Within rev-vdW-DF2, the reaction Ru(C6H6)(chd)* → Ru(cyclo[CCHCHCHCHCH])(chd)* + H* on Ru(10-15) (chd: 1,3-cyclohexadiene) is found to have a stretched C-H bond length in the TS geometry (bond breaking) of 1.56 Å, an imaginary frequency of the transition state (magnitude, rigid slab) of 836 cm-1, a q_Bader(ads) at the TS of -0.71 e and a ZPVE correction to the forward barrier height of -0.13 eV. Within rev-vdW-DF2, the surface reaction CCHCH2CCCH2CHC(ads) + O(ads) → CCHCH2CCCHCHC(ads) + OH(ads) on Rh(211) is found to have a stretched C-H bond length in the TS geometry (bond breaking) of 1.36 Å, a length of the forming H-O bond in the transition state of 1.27 Å, an imaginary frequency of the transition state (magnitude, rigid slab) of 1371 cm-1, a q_Bader(ads) at the TS of -1.52 e and a ZPVE correction to the forward barrier height of -0.12 eV. cyclo[CCHCH(O)CHCHCH]_ad + O_ad → cyclo[CCCH(O)CHCHCH]_ad + OH_ad on the (321) surface of Mo was studied in rev-vdW-DF2, where its stretched C-H bond length in the TS geometry (bond breaking) equals 1.62 Å, its length of the forming H-O bond in the transition state equals 1.26 Å, its imaginary frequency of the transition state (magnitude, rigid slab) equals 1522 cm-1, its q_Bader(ads) at the TS equals -2.89 e and its ZPVE correction to the forward barrier height equals -0.13 eV. Within rev-vdW-DF2, the surface reaction CH2CH(ads) + O(ads) → C2H2(ads) + OH(ads) on Ir(211) is found to have a stretched C-H bond length in the TS geometry (bond breaking) of 1.42 Å, a length of the forming H-O bond in the transition state of 1.25 Å, an imaginary frequency of the transition state (magnitude, rigid slab) of 1619 cm-1, a q_Bader(ads) at the TS of -0.82 e and a ZPVE correction to the forward barrier height of -0.17 eV.